{"formula": "CaCl2", "sg": "P42/mnm", "case": "holes", "xc": "r2SCAN+SOC", "highest power factor over relaxation time (300 K) [×10¹⁰ W/(m K² s)]": 5.6, "highest power factor over relaxation time (600 K) [×10¹⁰ W/(m K² s)]": 18, "highest power factor over relaxation time (900 K) [×10¹⁰ W/(m K² s)]": 30}
{"formula": "A-type yttrium sesquioxide", "sg": "P-3m1", "case": "holes in the valence band", "xc": "r2SCAN+SOC", "highest power factor over relaxation time (with a coefficient of at least 100 microvolt per K, 300 K) [×10¹⁰ W/(m K² s)]": 12}
{"formula": "SnSb2Te4", "sg": "R-3m", "case": "negative charge carriers (e⁻)", "xc": "HSE06+SOC", "highest power factor over relaxation time (with a coefficient of at least 100 microvolt per K, 300 K) [×10¹⁰ W/(m K² s)]": 3.0}
{"formula": "La3AsS6", "sg": "Cmc21", "case": "negative charge carriers (e⁻)", "xc": "HSE06+SOC", "highest power factor over relaxation time (300 K) [×10¹⁰ W/(m K² s)]": 9.1, "highest power factor over relaxation time (600 K) [×10¹⁰ W/(m K² s)]": 14, "highest power factor over relaxation time (900 K) [×10¹⁰ W/(m K² s)]": 15}
{"formula": "SrMg5Sb4", "sg": "P-3m1", "case": "holes in the valence band", "xc": "r2SCAN+SOC", "remark": "The undoped crystal's own electrons and holes change the coefficient by 10 μV/K or more up to 10¹⁸ per cm³ at 600 K and up to 10¹⁹ at 900 K, and the second set's often at heavier doping and lower temperature too. Those values hang on the gap, and on giving electrons and holes the same relaxation time. r2SCAN usually makes a gap too narrow. HSE06 gives these bands a gap of 0.71 eV", "highest power factor over relaxation time (with a coefficient of at least 100 microvolt per K, 300 K) [×10¹⁰ W/(m K² s)]": 2.8}
{"formula": "Ca(OH)2", "sg": "P-3m1", "case": "electrons", "xc": "r2SCAN+SOC", "highest power factor over relaxation time (300 K) [×10¹⁰ W/(m K² s)]": 2.9, "highest power factor over relaxation time (600 K) [×10¹⁰ W/(m K² s)]": 8.1, "highest power factor over relaxation time (900 K) [×10¹⁰ W/(m K² s)]": 15}
{"formula": "monoclinic zinc metasilicate pyroxene", "case": "negative charge carriers (e⁻)", "xc": "r2SCAN+SOC", "highest power factor over relaxation time (300 K) [×10¹⁰ W/(m K² s)]": 2.7, "highest power factor over relaxation time (600 K) [×10¹⁰ W/(m K² s)]": 7.6, "highest power factor over relaxation time (900 K) [×10¹⁰ W/(m K² s)]": 14}
{"formula": "CaZnSi", "sg": "P63/mmc", "case": "holes in the valence band", "xc": "r2SCAN+SOC", "remark": "The undoped crystal's own electrons and holes change the coefficient by 10 μV/K or more up to 10²⁰ per cm³ at 300 K, up to 10²⁰ at 600 K and up to 10²⁰ at 900 K, and the second set's often at heavier doping and lower temperature too. Those values, of which some even have their sign reversed, hang on the overlap, and on giving electrons and holes the same relaxation time. r2SCAN can close a real gap. HSE06 gives these bands no gap", "highest power factor over relaxation time (300 K) [×10¹⁰ W/(m K² s)]": 1.8, "highest power factor over relaxation time (600 K) [×10¹⁰ W/(m K² s)]": 6.5, "highest power factor over relaxation time (900 K) [×10¹⁰ W/(m K² s)]": 13}
{"formula": "SrCuTeF", "sg": "P4/nmm", "case": "holes in the valence band", "xc": "HSE06+SOC", "highest power factor over relaxation time (with a coefficient of at least 100 microvolt per K, 600 K) [×10¹⁰ W/(m K² s)]": 16}
{"formula": "HgCdTe2", "sg": "Pmn21", "case": "negative charge carriers (e⁻)", "xc": "HSE06+SOC", "highest power factor over relaxation time (300 K) [×10¹⁰ W/(m K² s)]": 0.80, "highest power factor over relaxation time (600 K) [×10¹⁰ W/(m K² s)]": 2.2, "highest power factor over relaxation time (900 K) [×10¹⁰ W/(m K² s)]": 4.2}
{"formula": "YCu2ScO2Se2", "sg": "P4mm", "case": "holes in the valence band", "xc": "HSE06+SOC", "highest power factor over relaxation time (with a coefficient of at least 100 microvolt per K, 300 K) [×10¹⁰ W/(m K² s)]": 26}
{"formula": "Hf7TiO16", "sg": "P1", "case": "holes in the valence band", "xc": "r2SCAN+SOC", "highest power factor over relaxation time (300 K) [×10¹⁰ W/(m K² s)]": 12, "highest power factor over relaxation time (600 K) [×10¹⁰ W/(m K² s)]": 22, "highest power factor over relaxation time (900 K) [×10¹⁰ W/(m K² s)]": 25}
{"formula": "Ag2Ga2Te3S", "sg": "C2", "case": "holes in the valence band", "xc": "r2SCAN+SOC", "remark": "The undoped crystal's own electrons and holes change the coefficient by 10 μV/K or more up to 10¹⁸ per cm³ at 900 K, and the second set's often at heavier doping and lower temperature too. Those values hang on the gap, and on giving electrons and holes the same relaxation time. r2SCAN usually makes a gap too narrow. HSE06 gives these bands a gap of 1.32 eV", "highest power factor over relaxation time (300 K) [×10¹⁰ W/(m K² s)]": 7.4, "highest power factor over relaxation time (600 K) [×10¹⁰ W/(m K² s)]": 22, "highest power factor over relaxation time (900 K) [×10¹⁰ W/(m K² s)]": 34}
{"formula": "bismuth tungsten oxide (Bi2WO6)", "sg": "P42/mnm", "case": "holes in the valence band", "xc": "HSE06+SOC", "highest power factor over relaxation time (with a coefficient of at least 100 microvolt per K, 300 K) [×10¹⁰ W/(m K² s)]": 5.8}
{"formula": "ScInS2", "sg": "R-3m", "case": "holes in the valence band", "xc": "HSE06+SOC", "highest power factor over relaxation time (300 K) [×10¹⁰ W/(m K² s)]": 3.4, "highest power factor over relaxation time (600 K) [×10¹⁰ W/(m K² s)]": 9.0, "highest power factor over relaxation time (900 K) [×10¹⁰ W/(m K² s)]": 16}
{"formula": "coesite (silicon(IV) oxide)", "case": "negative charge carriers (e⁻)", "xc": "r2SCAN+SOC", "highest power factor over relaxation time (300 K) [×10¹⁰ W/(m K² s)]": 2.9, "highest power factor over relaxation time (600 K) [×10¹⁰ W/(m K² s)]": 8.1, "highest power factor over relaxation time (900 K) [×10¹⁰ W/(m K² s)]": 14}
{"formula": "indium sesquitelluride (In2Te3)", "sg": "Cc", "case": "negative charge carriers (e⁻)", "xc": "HSE06+SOC", "highest power factor over relaxation time (with a coefficient of at least 100 microvolt per K, 300 K) [×10¹⁰ W/(m K² s)]": 1.5}
{"formula": "PtSeO3", "sg": "P21/m", "case": "holes in the valence band", "xc": "HSE06+SOC", "highest power factor over relaxation time (300 K) [×10¹⁰ W/(m K² s)]": 14, "highest power factor over relaxation time (600 K) [×10¹⁰ W/(m K² s)]": 28, "highest power factor over relaxation time (900 K) [×10¹⁰ W/(m K² s)]": 31}
{"formula": "AgCuAl2Te4", "sg": "I-42m", "case": "holes", "xc": "r2SCAN+SOC", "remark": "The undoped crystal's own electrons and holes change the coefficient by 10 μV/K or more up to 10¹⁸ per cm³ at 900 K, and the second set's often at heavier doping and lower temperature too. Those values hang on the gap, and on giving electrons and holes the same relaxation time. r2SCAN usually makes a gap too narrow. HSE06 gives these bands a gap of 1.30 eV", "highest power factor over relaxation time (300 K) [×10¹⁰ W/(m K² s)]": 6.5, "highest power factor over relaxation time (600 K) [×10¹⁰ W/(m K² s)]": 26, "highest power factor over relaxation time (900 K) [×10¹⁰ W/(m K² s)]": 49}
{"formula": "calcium hexafluoroarsenate (Ca(AsF6)2)", "sg": "P-4m2", "case": "negative charge carriers (e⁻)", "xc": "r2SCAN+SOC", "highest power factor over relaxation time (300 K) [×10¹⁰ W/(m K² s)]": 3.7, "highest power factor over relaxation time (600 K) [×10¹⁰ W/(m K² s)]": 10, "highest power factor over relaxation time (900 K) [×10¹⁰ W/(m K² s)]": 17}
{"formula": "Ag5VO4F2", "sg": "Amm2", "case": "holes in the valence band", "xc": "r2SCAN+SOC", "remark": "The undoped crystal's own electrons and holes change the coefficient by 10 μV/K or more up to 10¹⁹ per cm³ at 900 K, and the second set's often at heavier doping and lower temperature too. Those values hang on the gap, and on giving electrons and holes the same relaxation time. r2SCAN usually makes a gap too narrow. HSE06 gives these bands a gap of 1.97 eV", "highest power factor over relaxation time (300 K) [×10¹⁰ W/(m K² s)]": 13, "highest power factor over relaxation time (600 K) [×10¹⁰ W/(m K² s)]": 25, "highest power factor over relaxation time (900 K) [×10¹⁰ W/(m K² s)]": 30}
{"formula": "CdZnSi2As4", "sg": "I-4", "case": "negative charge carriers (e⁻)", "xc": "r2SCAN+SOC", "highest power factor over relaxation time (with a coefficient of at least 100 microvolt per K, 300 K) [×10¹⁰ W/(m K² s)]": 4.1, "highest power factor over relaxation time (with a coefficient of at least 100 microvolt per K, 600 K) [×10¹⁰ W/(m K² s)]": 53}
{"formula": "CaAgP3O9", "sg": "P-1", "case": "negative charge carriers (e⁻)", "xc": "HSE06+SOC", "highest power factor over relaxation time (300 K) [×10¹⁰ W/(m K² s)]": 3.2, "highest power factor over relaxation time (600 K) [×10¹⁰ W/(m K² s)]": 8.6, "highest power factor over relaxation time (900 K) [×10¹⁰ W/(m K² s)]": 15}
{"formula": "BiInS3", "sg": "P21/m", "case": "negative charge carriers (e⁻)", "xc": "r2SCAN+SOC", "remark": "The undoped crystal's own electrons and holes change the coefficient by 10 μV/K or more up to 10¹⁸ per cm³ at 900 K, and the second set's often at heavier doping and lower temperature too. Those values hang on the gap, and on giving electrons and holes the same relaxation time. r2SCAN usually makes a gap too narrow. HSE06 gives these bands a gap of 1.39 eV", "highest power factor over relaxation time (300 K) [×10¹⁰ W/(m K² s)]": 3.4, "highest power factor over relaxation time (600 K) [×10¹⁰ W/(m K² s)]": 9.3, "highest power factor over relaxation time (900 K) [×10¹⁰ W/(m K² s)]": 14}
{"formula": "InRhO3", "sg": "Pnma", "case": "electrons", "xc": "HSE06+SOC", "highest power factor over relaxation time (300 K) [×10¹⁰ W/(m K² s)]": 12, "highest power factor over relaxation time (600 K) [×10¹⁰ W/(m K² s)]": 29, "highest power factor over relaxation time (900 K) [×10¹⁰ W/(m K² s)]": 48}
{"formula": "PdGeS", "sg": "Pca21", "case": "holes in the valence band", "xc": "HSE06+SOC", "highest power factor over relaxation time (with a coefficient of at least 100 microvolt per K, 300 K) [×10¹⁰ W/(m K² s)]": 10}
{"formula": "CaZn7O8", "sg": "P3m1", "case": "negative charge carriers (e⁻)", "xc": "HSE06+SOC", "highest power factor over relaxation time (300 K) [×10¹⁰ W/(m K² s)]": 2.1, "highest power factor over relaxation time (600 K) [×10¹⁰ W/(m K² s)]": 5.9, "highest power factor over relaxation time (900 K) [×10¹⁰ W/(m K² s)]": 11}
{"formula": "LaAg3S3", "sg": "R-3", "case": "negative charge carriers (e⁻)", "xc": "r2SCAN+SOC", "highest power factor over relaxation time (300 K) [×10¹⁰ W/(m K² s)]": 2.1, "highest power factor over relaxation time (600 K) [×10¹⁰ W/(m K² s)]": 5.8, "highest power factor over relaxation time (900 K) [×10¹⁰ W/(m K² s)]": 10}
{"formula": "As2SeS2", "sg": "R-3m", "case": "holes in the valence band", "xc": "HSE06+SOC", "highest power factor over relaxation time (300 K) [×10¹⁰ W/(m K² s)]": 28, "highest power factor over relaxation time (600 K) [×10¹⁰ W/(m K² s)]": 64, "highest power factor over relaxation time (900 K) [×10¹⁰ W/(m K² s)]": 92}
{"formula": "BaSr(SeO4)2", "sg": "R-3", "case": "electrons", "xc": "HSE06+SOC", "highest power factor over relaxation time (300 K) [×10¹⁰ W/(m K² s)]": 3.0, "highest power factor over relaxation time (600 K) [×10¹⁰ W/(m K² s)]": 8.1, "highest power factor over relaxation time (900 K) [×10¹⁰ W/(m K² s)]": 14}
{"formula": "zinc selenogallate (ZnGa2Se4)", "sg": "P-42m", "case": "holes in the valence band", "xc": "r2SCAN+SOC", "highest power factor over relaxation time (300 K) [×10¹⁰ W/(m K² s)]": 15, "highest power factor over relaxation time (600 K) [×10¹⁰ W/(m K² s)]": 48, "highest power factor over relaxation time (900 K) [×10¹⁰ W/(m K² s)]": 77}
{"formula": "chalcopyrite magnesium silicon diphosphide", "case": "holes in the valence band", "xc": "r2SCAN+SOC", "highest power factor over relaxation time (300 K) [×10¹⁰ W/(m K² s)]": 32, "highest power factor over relaxation time (600 K) [×10¹⁰ W/(m K² s)]": 55, "highest power factor over relaxation time (900 K) [×10¹⁰ W/(m K² s)]": 65}